Calculated properties

Compound; Space group; System; Theory; Remark; Result
ZrSi2N4; Cc; -; DFT-r2SCAN; doubtful: it includes the strain energy of another functional's geometry; E_f -1.3 eV per atom
Na2Cd2CTe; Pmm2; on the lattice of Na2Zn2CTe; DFT-PBEsol; -; "⟨dNN⟩ 2.420 Å; average Cd-site bond length (first coordination sphere) 2.003 Å"